Formula  Space group  System  Theory  Remark  ΔE_sub [eV]
potassium calcium chloride  Cmcm, no. 63  Bi on the Ca site (Bi_Ca), 1 in 6  GGA-PBEsol  -  5.90
K₂Na₂ThO₄  C2/m  Rb on the K site, substituted fraction x = 1/6  r²SCAN  -  0.15
Ba4SbSe2Br  I4/mmm  P substituting for Se, 1 in 8  GGA-PBEsol  -  2.62
Hf₆VAs₂  P31m, no. 157  Ta on the Hf site (Ta_Hf) (12-fold site), 1 in 18  r2SCAN+SOC  doubtful: it includes the strain energy of another functional's geometry  0.13
RuRh₅Al₆  Immm, no. 71  Ge on the Al site (Ge_Al) (next to 6 Rh and 2 Ru), 1 in 12  PET-OMAD-S (machine-learned potential)  -  1.13
Sc₄Ir₇Ge₆  Im-3m, no. 229  Ti on the Sc site (Ti_Sc), 1 in 8  SevenNet-0 (machine-learned potential)  -  0.63
Y₂FeIr₄P₃  C222, no. 21  Au on the Ir site (Au_Ir) (site 2 of 3), 1 in 12  MACE-MPA-0 (machine-learned potential)  -  1.60
Sr2Pd4CuSi3  P-4m2  Ga substituting for Si (4-fold site), 1 in 12  PET-OMat-S (machine-learned potential)  -  -0.19
TiHf₄NbC₆  P3m1, no. 156  Zr on the Hf site (Zr_Hf) (site 1 of 4), 1 in 16  HSE  -  0.14
Ni₆SiSb  P4/mmm, no. 123  Ge on the Sb site (Ge_Sb), 1 in 4  GGA-PBEsol  -  -0.75
Hf2Ti3C4  C2/m  Si substituting for C (next to 1 Hf and 5 Ti), 1 in 12  r2SCAN+D3(BJ)  doubtful: it includes the strain energy of another functional's geometry  3.10
AgGa₃As₂Se₂  P-4m2, no. 115  Pb on the Ga site (Pb_Ga) (next to 2 As and 2 Se), 1 in 12  SCAN+rVV10  doubtful: it includes the strain energy of another functional's geometry  1.49
Ge₄SSe₃  P2₁, no. 4  Ga on the Ge site (Ga_Ge) (site 4 of 4), 1 in 16  LDA  doubtful: it includes the strain energy of another functional's geometry  0.03
Sr2AlBiO6  P21/c  Ge substituting for Al, 1 in 4  r2SCAN+D3(BJ)-ATM  -  3.54
platinum(II) sulfide  P4₂/mmc, no. 131  Sn on the S site (Sn_S), 1 in 16  TPSS  doubtful: it includes the strain energy of another functional's geometry  2.74
Cu₂InAlS₄  I-42m, no. 121  Pb on the Cu site (Pb_Cu), 1 in 8  GGA-PBEsol  -  2.09